{"formula": "hexagonal TiMoS4", "sg": "P-6m2", "xc": "GFN1-xTB (tight binding)", "remark": "doubtful: it relaxed to a cell whose proportions differ from the given one's by over 8%", "density of electronic states g(E) within roughly 0.4 eV on either side of the Fermi level [states/eV per atom]": 0.376}
{"formula": "tetragonal Ti4CN3", "sg": "P4/mmm", "case": "V_Ti^× (next to 4 C and 2 N), simulation box of 32 atoms", "xc": "PBEsol", "density of electronic states g(E) within roughly 0.4 eV on either side of the Fermi level [states/eV per atom]": 0.309}
{"formula": "hexagonal CaMg4Hf", "sg": "P-6m2", "xc": "TPSS", "density of electronic states g(E) within roughly 0.4 eV on either side of the Fermi level [states/eV per atom]": 0.954}
{"formula": "orthorhombic RhPtO4", "sg": "Cmmm", "xc": "LAK", "density of electronic states g(E) within roughly 0.4 eV on either side of the Fermi level [states/eV per atom]": 0.478}
{"formula": "Ag3Al4", "sg": "I4/mmm", "case": "Cd substituting for Al (next to 4 Ag and 8 Al), 1 in 20", "xc": "LDA", "density of electronic states g(E) within roughly 0.4 eV on either side of the Fermi level [states/eV per atom]": 0.309}
{"formula": "tetragonal Cd2SeS", "sg": "P4/mmm", "xc": "WC", "remark": "doubtful", "density of electronic states g(E) within roughly 0.4 eV on either side of the Fermi level [states/eV per atom]": 0.135}
{"formula": "spinel FeIn2S4", "case": "Co_In, x_Co = 25%", "xc": "PBE", "density of electronic states g(E) within roughly 0.4 eV on either side of the Fermi level [states/eV per atom]": 0.506, "spin polarization near the Fermi level [%]": -56.11, "net spin magnetization integrated over the cell [Bohr magnetons]": 7.999, "largest atomic spin magnetic moment [Bohr magnetons]": 3.298}
{"formula": "hexagonal MoN", "sg": "P6_3/mmc", "case": "W_Mo (site 1 of 2), x_W = 6.25%", "xc": "LDA", "density of electronic states g(E) within roughly 0.4 eV on either side of the Fermi level [states/eV per atom]": 0.401}
{"formula": "α′-Ag3In", "sg": "Pm-3m", "case": "V_In^×, simulation box of 32 atoms", "xc": "PBE+D4", "remark": "doubtful", "density of electronic states g(E) within roughly 0.4 eV on either side of the Fermi level [states/eV per atom]": 0.300}
{"formula": "Ti2C", "sg": "Fd-3m", "case": "B substituting for C, 25% B", "xc": "PBE", "density of electronic states g(E) within roughly 0.4 eV on either side of the Fermi level [states/eV per atom]": 0.623}
{"formula": "orthorhombic TiMoSi2", "sg": "Pmn2_1", "xc": "PBE", "density of electronic states g(E) within roughly 0.4 eV on either side of the Fermi level [states/eV per atom]": 0.585}
{"formula": "tetragonal W7Mo", "sg": "P-4m2", "xc": "PBE+SOC", "density of electronic states g(E) within roughly 0.4 eV on either side of the Fermi level [states/eV per atom]": 0.435}
{"formula": "monoclinic Ti2SiGe", "sg": "P2/m", "case": "Ga_Ge, at a (001) biaxial strain of +1.5% (ordered structure's axes), site fraction 1/6", "xc": "r2SCAN", "density of electronic states g(E) within roughly 0.4 eV on either side of the Fermi level [states/eV per atom]": 0.549}
{"formula": "WC-type WN", "case": "+0.8% biaxial strain in the (0001) plane", "xc": "revPBE", "density of electronic states g(E) within roughly 0.4 eV on either side of the Fermi level [states/eV per atom]": 0.532}
{"formula": "monoclinic WNbSi4", "sg": "C2/m", "case": "Si_W^×, simulation box of 36 atoms", "xc": "r2SCAN", "density of electronic states g(E) within roughly 0.4 eV on either side of the Fermi level [states/eV per atom]": 0.221}
{"formula": "Ta2V2TeSe7", "case": "two-dimensional structure", "xc": "PBEsol", "density of electronic states g(E) within roughly 0.4 eV on either side of the Fermi level [states/eV per atom]": 0.531, "spin polarization near the Fermi level [%]": 18.21, "largest atomic spin magnetic moment [Bohr magnetons]": 1.203}